First-principles data

r2SCAN+SOC run on Sr2YSbO6 (P21/c), (010) surface, 8.8 Å film finished: EA = 3.0 eV
PBEsol+DMFT run on Ni5AlS2 (I4/mmm) finished: largest paramagnetic-state d-shell local moment at long times = 0.086 Bohr magnetons, highest instantaneous on-site magnetic moment of the d electrons = 1.031 Bohr magnetons, quasiparticle mass enhancement 1/Z = 1.372
MS1 run on CeSn3S8 (Pm-3m) finished: V/N = 23 Å^3/atom
r2SCAN run on KHI2 (I4/mcm) finished: stiffness matrix element C33 = 13.70 GPa, stiffness matrix element C44 = 4.05 GPa, Hill-averaged Poisson ratio = 0.269, longitudinal sound velocity vl (polycrystalline) = 2.340 km/s, polycrystalline shear wave velocity = 1.315 km/s, elastic-constant Debye temperature TD = 133.3 K
HISS+SOC run on BeSrSbH (P3m1, no. 156), (11-20) slab, 8.4 Å film finished: theoretical bandgap energy = 1.9 eV
r2SCAN run on CrMnNi6 (P4/mmm), neutral Ni vacancy (next to 4 Mn and 8 Ni), 32-atom cell finished: average DOS within approximately ±0.4 eV of the Fermi level = 0.914 states/eV per atom, spin polarization near the Fermi level = 8.23 %, net μ_spin per cell = 34.29 Bohr magnetons, highest spin magnetic moment among all atomic sites = 3.747 Bohr magnetons
HSE06+D3(BJ) run on TaVCSe2 (P3m1, no. 156), 2D slab, 1 layer (remark: doubtful: it includes the strain energy of another functional's geometry) finished: enthalpy of formation = -0.7 eV per atom
PBEsol run on BiNiO4 (I4_1md, no. 109), (110) slab, 9.5 Å film finished: work function Φ = 6.3 eV
PBEsol run on VHf2Ba3O9 (P-3m1, no. 164), neutral O vacancy (next to 2 Hf), 30-atom cell (remark: doubtful) finished: average DOS within approximately ±0.4 eV of the Fermi level = 0.255 states/eV per atom
r2SCAN run on Ru3Pd5Cr (Imm2, no. 44) finished: average DOS within approximately ±0.4 eV of the Fermi level = 1.014 states/eV per atom
rMS-RPBEl run on beta-Sr2SiO4 (P21/c), Ge substituting for O (site 3 of 4), 1 in 16 (remark: doubtful: the cell isn't fully relaxed) finished: substitution energy E_sub = 7.8 eV
PBEsol run on NiRu2Ba3O9 (P-3m1, no. 164) (remark: not the ground state) finished: unit-cell edge length a = 5.621 Å, c-axis length = 6.890 Å
r2SCAN+rVV10 run on CuPd2Zr (Pmmn, no. 59) finished: V/N = 15 Å^3/atom
r2SCAN run on ordered W0.5Mo0.5Ru2Ir (Amm2, no. 38) finished: unit-cell edge length a = 4.356 Å, length of lattice vector b = 5.463 Å, c-axis length = 9.492 Å
optB88-vdW run on ordered Ga0.5Al0.5BP2 (Cm, no. 8), (010) slab, 7.0 Å film (remark: doubtful: it includes the strain energy of another functional's geometry) finished: specific surface energy = 1.0 J/m2
PET-OMAD-S (machine-learned potential) run on Cd4Mg2Se3S2Te (Cm, no. 8) finished: enthalpy of formation = -0.8 eV per atom
r2SCAN run on Al3ZnSc2 (P6_3/mmc, no. 194), (10-10) slab, 9.2 Å film finished: avg. NN distance rNN = 2.750 Å, distance between the top and bottom atomic planes of the slab = 8.046 Å, separation of the closest pair of atoms = 2.501 Å
HISS run on HfAlC2 (P4/mmm), (110) surface, 11.3 Å film finished: theoretical bandgap energy = 0.0 eV
PBEsol run on GaBeSiN3 (Cc, no. 9) finished: electron band mass = 0.36 mₑ
r2SCAN+D3(BJ)+SOC run on Zn4Cd3Se7 (R3, no. 146), neutral Cd vacancy, 42-atom cell, from the pure elements (remark: doubtful: it includes the strain energy of another functional's geometry) finished: formation energy = 3.7 eV
vdW-DF3-opt2 run on AlScYMg (F-43m, no. 216), (110) slab, 5.0 Å film (remark: doubtful: it includes the strain energy of another functional's geometry) finished: specific surface energy = 1.3 J/m2
r2SCAN run on FePt2Ni5 (Cmmm), neutral Ni vacancy (site 3 of 3), 32-atom cell finished: average DOS within approximately ±0.4 eV of the Fermi level = 0.851 states/eV per atom, spin polarization near the Fermi level = -61.62 %, net μ_spin per cell = 30.24 Bohr magnetons, highest spin magnetic moment among all atomic sites = 3.270 Bohr magnetons
HSE06 run on Ag3Mg4Ge (R-3m, no. 166), (11-20) slab, 4.7 Å film finished: theoretical bandgap energy = 0.0 eV
mTASK run on AlIn5As6 (P31m, no. 157), (10-10) slab, 12.7 Å film finished: theoretical direct gap Eg,dir = 1.877 eV
HSE06 run on BiAuSrSe3 (P2_1/m, no. 11), (010) slab, 12.2 Å film (remark: doubtful: it includes the strain energy of another functional's geometry) finished: specific surface energy = 0.2 J/m2
WC run on YB2C2 (I4/mcm, no. 140), (101) slab, 8.5 Å film (remark: doubtful: it includes the strain energy of another functional's geometry) finished: specific surface energy = 2.0 J/m2
r2SCAN run on Sc3SiSe2 (Immm, no. 71) finished: V/N = 20 Å^3/atom
LDA run on Ti2Cd2TlCs3O8 (P-4, no. 81) (remark: doubtful: it includes the strain energy of another functional's geometry) finished: energy relative to the composition-weighted average of Cs2CdTiO4 and Tl2CdTiO4 in their I-4 forms = 1.032 meV/atom
PBEsol+DMFT run on NiBi (nickel bismuthide) (Cmcm, no. 63), Al-for-Ni substitution, 1 in 12 finished: largest paramagnetic-state d-shell local moment at long times = 0.099 Bohr magnetons, highest instantaneous on-site magnetic moment of the d electrons = 0.963 Bohr magnetons
HSE06 run on Ga2Se5 (I4/m, no. 87), Zn-for-Ga substitution, 1 in 8 finished: theoretical largest gap near EF = 2.376 eV, theoretical energy of the lowest unoccupied state relative to the highest occupied state = 0.000 eV
LDA run on SnGaAu2La (P4/nmm, no. 129), (100) slab, 9.1 Å film (remark: doubtful: it includes the strain energy of another functional's geometry) finished: specific surface energy = 1.2 J/m2
MS1 run on AlGa2Sb3 (Cm, no. 8), neutral Sb vacancy (next to 1 Al and 3 Ga), 36-atom cell, from the pure elements (remark: doubtful: it includes the strain energy of another functional's geometry) finished: formation energy = 3.0 eV